Calculated properties

DFT-PBEsol run on Y10PN [#10] (remark: without LO-TO splitting) finished: top optical phonon = 396 cm⁻¹
DFT-PBEsol run on Ba2AgAuAs2 [P-6m2] (remark: without LO-TO splitting) finished: top optical phonon = 171 cm⁻¹
DFT-PBEsol run on CGe2Si2 [#160] (remark: without LO-TO splitting) finished: top optical phonon = 710 cm⁻¹
DFT-PBEsol run on Mg2Cd3S5 [#160], at 0.5 GPa (remark: without LO-TO splitting) finished: top optical phonon = 387 cm⁻¹